crystal, space group, case, method, remark, result
amorphous oxide of In and Zn in the atomic ratio 1:5, -, "O atom (bonded to 3 In and 1 Zn; 3.88 Å from the defect) at interstitial H (charge -1; as a hydroxyl; nearest metals Zn at 2.5 Å, Zn at 2.5 Å, Zn at 2.6 Å, Zn at 2.7 Å and In at 2.9 Å)", r²SCAN, "not checked against measurements; a learned potential made the glass; it may ionize in a larger cell; metals trap two of the electrons, and in HSE06 such forms are almost never as stable as charge +1; includes a lasting rearrangement of the glass; without the cell's charged background, about 0.2 eV higher per unit of positive charge; with the core hole its sign may differ", "initial-state O 1s core-level shift (CLS) from the mean O binding energy in the defect-free film 0.28 eV; O 1s BE shift (initial state only, same atom, defective minus pristine) -0.05 eV"
a 2-atom Ag cluster on α-cristobalite SiO2(101) with 2.4 OSiMe3 and 2.4 OH per nm², -, lowest flat-lying form, r2SCAN+rVV10, may include a change of the surface itself; an atom lies within the surface; the flat form isn't level, "shortest intracluster Ag–Ag distance 2.54 angstrom; min. distance to a surface hydrogen atom 2.27 angstrom; net Bader charge of the cluster 0.10 e; μ_spin(cluster), Hirshfeld 0.0 Bohr magnetons; adhesion energy of the cluster to the support, without cluster relaxation energy (positive = attractive) 1.08 eV"
CH3 adsorbed on Mo(110) precovered with 1.1 PhMe per nm², -, lateral cell area: 1.75 nm², optB88-vdW//rev-vdW-DF2, the same calculation in rev-vdW-DF2 missed its lab check on clean surfaces, "adsorption energy, with more negative values meaning stronger binding -2.55 eV"
"aqueous conversion of [Hf(C6H12NO3)(OH)(H2O)2] (capped octahedral, singlet, ligand bound by 3 alcohol O and 1 amine N) to [Hf(C6H12NO3)(OH)(H2O)] (octahedral, singlet, ligand bound by 3 alcohol O and 1 amine N)", -, "balanced by liquid water; ligand, in any protonation state: triethanolamine", PBE0-D3(BJ)/SMD//B3LYP-D4 with no outer waters, not checked against measurements, standard Gibbs energy difference (products − reactants) at 25 °C -6.2 kJ/mol
rhombohedral lanthanum aluminum oxide, No. 167, hafnium at the aluminum position, DD-RSH-CAM, this charge state isn't settled, "nearest-neighbor Hf-O distance (charge state +1) 2.02 angstrom; Hf displacement from the ideal lattice site, charge state +1 0.00 angstrom"
V_O defect in the interface region of a-La2O3 on a-SiO2, -, "layer: amorphous La2O3, distance from interface 2: 2.2 Å, bonded atoms: 4 La", HSE, one site in one model; the glass itself may hold the carrier; a nearby site is lower; a lower state of another sort isn't counted; this method missed its lab check, "(+1/0) charge transition level above the VBM of amorphous La2O3 3.94 eV; thermodynamic transition level (+1/0), energy below the conduction band minimum of amorphous La2O3 0.79 eV; (+1/0) charge transition level above the VBM of amorphous SiO2 6.06 eV; thermodynamic transition level (+1/0), energy below the conduction band minimum of amorphous SiO2 1.41 eV"
"Si(100)-(2×1), with one H on each dimer atom", -, "band of the umbrella of CH3 bonded to O (mixed with the antisymmetric deformation of CH3 bonded to C; antisymmetric deformation of CH3 bonded to O; one mode per cell) at the reacting site after the step Si-H* + Hf(MeCp)2Me(OMe) → Si-Hf(MeCp)2(OMe)* + CH4, 1.2 nm² cell", GGA-PBEsol, the product may have lower forms, harmonic vibrational frequency 1396 1/cm
Si3H8* → SiH3SiH2SiH2* + H* on the Ni-terminated (100) surface of δ-Ni2Si (b < a < c setting) with 2.9 PF3/nm² preadsorbed, -, lateral cell area: 1.05 nm², RPBE//rev-vdW-DF2, "the layer rearranges into a higher form than its reference, and a lower one may exist; an adsorbate has partly split", reverse activation barrier from the separately adsorbed products 0.32 eV
amorphous oxide of In and Ga in the atomic ratio 1:5, -, "O atom (bonded to 3 Ga; 3.69 Å from the defect) at an O vacancy with two H 4.0 and 5.8 Å away (charge +2; as one H on metal and a hydroxyl; the missing O was bonded to 3 Ga; the metals nearest to the vacant site are Ga at 2.1 Å, Ga at 2.2 Å, Ga at 2.6 Å, Ga at 2.8 Å and Ga at 3.0 Å)", r²SCAN, "not checked against measurements; a learned potential made the glass; includes a lasting rearrangement of the glass; without the cell's charged background, about 0.2 eV higher per unit of positive charge; with the core hole its sign may differ", "initial-state O 1s core-level shift (CLS) from the mean O binding energy in the defect-free film 0.34 eV; O 1s BE shift (initial state only, same atom, defective minus pristine) -0.29 eV"
amorphous-phase InGaZnO4, -, "one N2 molecule, guest at the saddle point, in the migration bottleneck of one glass model, centred 0.66 Å from the nearest atom before gas insertion, tightest contact N to Zn 2.24 Å", r2SCAN+rVV10, "a learned potential made the glass; bonds of the glass change; one of the path's saddles is unconfirmed, so the barrier may be too low; a lower path may be missing", net Bader charge on the molecule -0.14 e; guest molecule bond length 1.118 angstrom; greatest distance moved by any atom of the glass 2.06 angstrom; ΔE_strain of the amorphous host 2.85 eV; strain energy not recovered on removing the gas 0.10 eV
dissociation of WOCl4* into WOCl3* and Cl* on the Si-terminated (112) surface of tetragonal WSi2 precovered with 6.4 Cl atoms/nm², -, lateral cell area: 1.24 nm², optB88-vdW//rev-vdW-DF2, "the same calculation in rev-vdW-DF2 missed its lab check on clean surfaces' barriers; the layer has a lower arrangement that the search missed; the surface itself rearranges; may include a further rebuilding of the surface; the clean surface was searched harder than the layer; only an estimate, as no saddle converged; it binds differently on the clean surface; the clean surface's value is doubtful", "ΔΔE_TS (covered − clean, each vs. gas phase) 2.08 eV"
bare (0001)-oriented titanium surface, -, "surface Ti atom (bonded to 9 Ti, and to C and Co of the adsorbate; 0.2 Å above the adsorbate-free surface's top heavy atom) beside the adsorbed product of the step CoCp(CO)2 → Co(C5H5)(CO)* + CO*, at a coverage of 0.84/nm²", PBEsol ΔSCF on r2SCAN+rVV10 geometries, "its lab check passed, but had no case like this; the product may have lower forms", "Ti 2p3/2 core-level binding energy (CLBE, Fermi-level reference, aligned to one measured peak) 453.77 eV; Ti 2p3/2 core-level shift with respect to the substrate line 0.04 eV"
lone Hf adatom at a square-microfaceted A step on Ir(111), -, -, transition-state theory on RPBE with r2SCAN+rVV10's prefactor, the same calculation in r2SCAN+rVV10 missed its lab check on barriers, "jump rate per path parallel to the step at its foot, 25 °C 29 s⁻¹; jump rate per path parallel to the step at its foot, 100 °C 4500 s⁻¹; jump rate per path parallel to the step at its foot, 250 °C 1.4e+06 s⁻¹; jump rate per path parallel to the step at its foot, 400 °C 3.5e+07 s⁻¹"
amorphous oxide of In and Ga in the atomic ratio 1:2, -, "O atom (neighbours Ga at 1.95 Å (which has 5 O), Ga at 1.99 Å (5 O), In at 2.15 Å (5 O), In at 2.49 Å (5 O); 2.69 Å from the defect) at an O vacancy holding one H (charge +1; as H on metal; the missing O was bonded to 3 In and 1 Ga; nearest metals Ga at 1.9 Å, In at 2.1 Å, In at 2.3 Å, In at 2.7 Å and In at 3.6 Å)", LAK ΔSCF on r2SCAN geometries, "not checked against measurements; a learned potential made the glass; without the cell's charged background, about 0.2 eV higher per unit of positive charge", O 1s XPS binding energy shift vs. the mean over O atoms in the defect-free film 0.29 eV
hydroxyl-terminated α-Al2O3(1-102) (4.1 terminal + 4.1 bridging OH per nm²), -, "ordered monolayer of the aminosilane C12H29NSi (O-H* + R-SiMe2(NMe2) → O-SiMe2R* + HNMe2, R = octyl), 2.74 molecules/nm², 2 per cell", r2SCAN+rVV10 on rev-vdW-DF2 geometries, this kind of calculation missed its lab check; such changes were mostly too negative, "work function change upon coating (vacuum level shift, no band bending) 0.19 eV"
(10-10)-oriented β-Si3N4 with 4.5 NH2 and 4.5 NH surface species per nm², -, "band of the Si-N stretch of NH bonded to Hf and Si (one mode per cell) at the reacting site after the step N-H* + Hf(NMe2)4 → N-Hf(NMe2)3* + HNMe2, A_cell = 1.3 nm²", GGA-PBEsol, "not checked against measurements; the product may have lower forms; rough, from few k-points", "infrared intensity per cell, sum of the two in-plane polarizations 7.3 km/mol"
4H-silicon carbide, -, "defect pair of boron at the silicon position and interstitial oxygen, 4H polytype, charge -1, Cs symmetry, local vibrational mode: the highest of 5, shared by the defect's O and B", HSE06 at r2SCAN's lattice, -, harmonic frequency 1278 1/cm
As-on-Si substitution at the tetragonal-MoSi2(110)/Ru(0001) coincidence interface, -, "one impurity atom per 1.24 nm², near-coincidence match of 7:19 surface cells, in-plane rotation 4.2°, misfit accommodated by straining the ruthenium 1.6% and 1.3%", r²SCAN, "this method missed its lab check; an idealized interface, with no sites tried inside the Ru; the conductor would break within itself first", "Rice-Wang change in work of separation per solute atom, solute on the Ru fracture surface (negative if embrittling) -1.53 eV; change in work of separation per unit area (solute on the Ru fracture surface) -0.20 J m-2"
amorphous oxide of In and Ga in the atomic ratio 2:1, -, "In atom (bonded to 7 O; to 6 O without the defect; 3.64 Å from the defect) at interstitial H (charge -1; as a hydroxyl; nearest metals In at 2.5 Å, In at 2.7 Å, In at 2.7 Å, In at 2.7 Å and In at 2.8 Å)", r²SCAN, "such values missed their lab check, which had only other elements; a learned potential made the glass; metals trap two of the electrons, and in HSE06 such forms are almost never as stable as charge +1; includes a lasting rearrangement of the glass; the sign means little, as η is near 1", ¹¹⁵In NQCC (C_Q) -159 MHz; EFG asymmetry parameter η 0.91
monoclinic zirconium oxide, -, "osmium at the zirconium position, charge +3, spin 1/2, about C1 symmetry, nucleus: Zr with 7 O at 2.04 to 2.30 Å, 3.48 Å from the atom with the most spin", HSE, hardly checked against measurements for such a metal; the isotropic part is numerically unsure by about 3 MHz; the isotropic part lacks core polarization, a_iso(⁹¹Zr) -12.0 MHz
reaction Cu(P(CH3)3)Cp(g) + 1/2 HCOOH(g) → Cu(s) + CpH(g) + P(CH3)3(g) + 1/2 CO2(g), -, -, rev-vdW-DF2, "this method missed its lab check, putting depositions too far uphill", ΔE_rxn (electronic) -0.35 eV; reaction free energy at 200 °C with each gas at 1 bar -1.01 eV; reaction free energy at 300 °C with each gas at 1 bar -1.13 eV; reaction free energy at 400 °C with each gas at 1 bar -1.24 eV
gas-phase ligand exchange between WO2Cl2 and GeH4 to form WH(O)2Cl and GeH3Cl, -, -, transition-state theory with Eckart tunneling on CCSD(T)//ωB97X-D3(BJ), "not checked against measurements; its basis overbinds saddles with such heavy atoms, so the barrier is probably too low", log10 of the bimolecular rate constant in cm³/(molecule·s) at 100 °C (high-pressure limit) -30.2; log10 of the bimolecular rate constant in cm³/(molecule·s) at 200 °C (high-pressure limit) -26.7; log10 of the bimolecular rate constant in cm³/(molecule·s) at 300 °C (high-pressure limit) -24.3; log10 of the bimolecular rate constant in cm³/(molecule·s) at 400 °C (high-pressure limit) -22.6
monoclinic HfO2(-111) after fluorination to a coverage of 18.3 F/nm², -, "one impact of a neutral 50 eV Ar atom, normal incidence, aimed 0.1 Å from the highest Hf atom, on a line passing 0.54 Å from an F 1.8 Å above the top and 0.10 Å from an Hf at the top, slab at 0 K", r2SCAN molecular dynamics, "not checked against measurements; the total energy wasn't well conserved; one trajectory, not a mean", kinetic energy retained by the reflected argon 8.30 eV; energy ratio E_1/E_0 of the scattered Ar projectile 16.6 %; kinetic energy of the F ejected from the front 5.95 eV
Zn vacancy with added H near the interface of amorphous Al2O3 on ZnO(11-20), -, "in the ZnO, 2.3 Å away from interface 1", HSE, one site in one model, "net spin polarization N↑ − N↓ in charge state -1 0.00 Bohr magnetons; shortest interatomic distance from the H atom to a bonded neighbour, O, charge state -1 0.976 angstrom; IAO charge on the hydrogen atom (q = -1) 0.40 e"
one Cd atom on free-standing monolayer 1H-WSe2 with two neighbouring empty Se columns, -, where it lands, r2SCAN+rVV10, this method missed its lab check, absolute out-of-plane displacement from the sheet mid-plane 2.09 angstrom
"polar orthorhombic (space group No. 29) Hf0.5Zr0.5O2 with Sr on 3.12% of cation sites, compensating V_O on 1.56% and uncompensated V_O on 1.56% of O sites", -, "zero external stress, one Zr16Hf15SrO62 SQS supercell, one domain, index 1 for the long axis and 3 for the polar axis, pointing along P relative to fluorite", HSE, not checked against measurements, second-order elastic constant C11 328 GPa; second-order elastic constant C22 391 GPa; second-order elastic constant C33 388 GPa; second-order elastic constant C23 128 GPa; second-order elastic constant C13 102 GPa; second-order elastic constant C12 131 GPa
purple gold, No. 225, nickel at the aluminum position, r²SCAN, not checked against measurements, "Ni impurity formation energy, referenced to bulk Ni and bulk Al 1.36 eV"
amorphous InGaZnO_x (In/Ga/Zn molar ratio 5/1/6), -, "In atom (with a share of the trapped electrons; neighbours O at 2.10, 2.14 and 2.30 Å; nearest metal Zn at 2.93 Å; 1.77 Å from the defect) at an O vacancy (charge 0; the missing O was bonded to 1 In and 3 Zn; nearest metals In at 1.8 Å, Zn at 1.9 Å, Zn at 2.1 Å, Zn at 2.7 Å and Zn at 3.7 Å)", r²SCAN, "such values missed their lab check, which had only other elements; a learned potential made the glass; the sign means little, as η is near 1", ¹¹⁵In NQCC (C_Q) -304 MHz; EFG asymmetry parameter η 0.93
S absorbed interstitially just beneath the Ti5Si3(0001) surface with Si/Ti termination, -, "energetically most favourable site 2.15–4.3 Å into the slab, at 2.1 S atoms per square nanometre", rev-vdW-DF2, -, maximum displacement of the host atoms 0.17 angstrom; elastic energy of the host crystal 0.34 eV
amorphous oxide of Ga and Zn in the atomic ratio 1:1, -, "Zn atom (bonded to 4 O; to 5 O without the defect; 3.01 Å from the defect) at an O vacancy holding two H (charge 0; as two H on metals; the missing O was bonded to 2 Ga and 1 Zn; nearest metals Ga at 1.8 Å, Zn at 2.0 Å, Zn at 3.0 Å, Zn at 3.1 Å and Ga at 3.2 Å)", r²SCAN, not checked against measurements; a learned potential made the glass; includes a lasting rearrangement of the glass; with the core hole its sign may differ, "initial-state Zn 1s core-level shift (CLS) from the mean Zn binding energy in the defect-free film -0.08 eV; Zn 1s BE shift (initial state only, same atom, defective minus pristine) -0.18 eV"
cleavage by aqueous HF of the Zr–N bond in a ZrF3-NH2 cluster modeling the oxidized surface of zirconium nitride, -, "with 3 extra explicit water molecules and 1 M etchant, route where the new group first attaches to the metal", ωB97M-V/SMD//B3LYP-D4, "this method missed its lab check; the metal has fewer neighbors than in many solids, so may react far more easily than its film; the metal may hold too few waters; ωB97M-V's barriers on metals are below measured ones", "free energy of activation ΔG_act (25 °C, max. rise from reactants or any prior minimum) 40.8 kJ/mol; log10 of the per-bond transition state theory rate in s⁻¹ at 25 °C in 1 M etchant 5.7"
gaseous WF6(thf), -, name: hexafluoro(tetrahydrofuran)tungsten, ωB97M-V without VV10//ωB97X-D3(BJ), -, permanent dipole moment 6.44 D